Calculated properties

| formula | symmetry | functional | remark | magnetization M [μB per atom] |
|---|---|---|---|---|
| triclinic VNb31Mg16O96 | P1 | r²SCAN | - | 0.00 |
| Bi8Ge7TcTe20 | P1 | r2SCAN+rVV10 | - | 0.00 |
| monoclinic C5H8O4 | P21/c | r2SCAN+rVV10 | - | 0.00 |
| orthorhombic V6SrO11 | Ama2 | r2SCAN+U | - | 0.33 |
| monoclinic AlMg8 | C2/m | r2SCAN+rVV10 | - | 0.00 |
| monoclinic SnLiSe2 | Cm | HSE06 | - | 0.00 |
| trigonal Ti2CaN3 | P-3m1 | r²SCAN | - | 0.00 |
| orthorhombic CoBe31O32 | Fmm2 | r²SCAN | the magnetic order is undecided | 0.05 |
| Zn8Ga15BO32 | R-3m | r2SCANh | - | 0.00 |
| La2Pd2O7 | Fd-3m | HSE06 | - | 0.00 |
| Ta3TeI4Br3 | P3m1 | HSE06+D3 | - | 0.00 |
| tetragonal Cu2LaSb2 | P4/nmm | r2SCAN+rVV10 | - | 0.00 |
| monoclinic Zn16PO15 | Cm | B3LYP | - | 0.00 |
| orthorhombic Hf4LiN5 | Immm | r²SCAN | - | 0.00 |
| murdochite-type MnMg6O8 | - | r2SCAN+U+rVV10 | - | 0.00 |
| trigonal GaNbHfC | P-3m1 | r²SCAN | - | 0.00 |